Simulation summary

We ran HSE06 on Al<sub>2</sub>NP (P3m1) and found that its theoretical band-gap energy is 0.2 eV.

Experimentally, CdS (P63mc) has a = 4.15 Å (hP4) and a density of 4.82 g/cm³ (300 K). We ran PBE on wurtzite CdS (P63mc) and found that its cell parameter a is 4.200 Å, its cell length c is 6.827 Å, its ρ is 4.602 g/cm³, its average nearest-neighbor distance is 2.566 Å, its shortest Cd nearest-neighbour distance is 2.566 Å and its distance from Cd to its farthest first-shell neighbor is 2.574 Å.

When PdNiTe4 (P2/m) is calculated with vdW-DF-C09, the N(E) within ~0.2 eV of E<sub>F</sub> is 0.493 states/eV per atom, the isotropic shear modulus μ (Hill approximation) is 30.43 GPa and the polycrystalline Young's modulus (Hill) is 79.67 GPa.

We ran PBEsol on 4H-BaRuO3 (P63/mmc) (+3% biaxial strain in the (0001) plane, other dimensions held) and found that its strain energy E<sub>s</sub> is 20.31 meV per atom and its direction-averaged in-plane stress σ<sub>ip</sub> (positive for tension) is 7.780 GPa.

When magnesium cadmium zinc oxide (MgCdZn<sub>4</sub>O<sub>6</sub>) (P3m1) is calculated with PBEsol, the cell volume per atom is 13 Å³/atom.

We ran r2SCAN on GeSi<sub>3</sub> (Pmc2<sub>1</sub>) (+4.5% shear, axes [001] and [100]) and found that its lowest optical-branch frequency at the BZ center (negative for an imaginary mode) is 79.03 cm^-1.

We ran PW91 on the Ru-Co-Ni compound Ru<sub>3</sub>Co<sub>4</sub>Ni (Amm2) and found that its magnetic moment is 0.7 μB per atom.

When rubidium indium telluride (RbInTe<sub>2</sub>) (I4/mcm) is calculated with r2SCAN, the ρ is 5.049 g/cm³, the average nearest-neighbor distance is 3.060 Å, the cell parameter a is 8.963 Å, the cell length c is 7.459 Å and the average of the 10 shortest interatomic distances from the Rb site is 3.801 Å.

We ran revPBE on tantalum niobium carbide (Ta<sub>2</sub>Nb<sub>3</sub>C<sub>5</sub>) (Immm) and found that its N(E) within ~0.2 eV of E<sub>F</sub> is 0.347 states/eV per atom.

When CdPb3Cu2O6 (P4mm) is calculated with r2SCAN, the N(E) within ~0.4 eV of E<sub>F</sub> is 0.227 states/eV per atom and the spin polarisation of the electronic states near the Fermi level is -8.38 %.

We ran LDA on Ru5Mo3 (R32) and found that its cell volume per atom is 14 Å³/atom.

When PbSiCSn (R3m) (+2.25% shear, axes [1-100] and [0001]) is calculated with r²SCAN+rVV10, the N(E) within ~0.2 eV of E<sub>F</sub> is 0.339 states/eV per atom, the average v<sub>F</sub> is 8.489 10⁵ m/s, the strain energy E<sub>s</sub> is -0.237 meV per atom and the τ is -0.111 GPa.